Simulation summary

At the r2SCAN+SOC level, the (1 0 0) facet of Ag<sub>3</sub>Pt (I4/mmm) (6.1-Å-thick slab) shows a density of states within about 0.2 eV of the Fermi level of 0.327 states/eV per atom.

According to GGA-PBEsol, the (1 1 0) facet of Pb<sub>2</sub>Tl<sub>2</sub>Se<sub>3</sub> (C2/m) (4.1-Å-thick slab) has an ionization potential of 4.65 eV.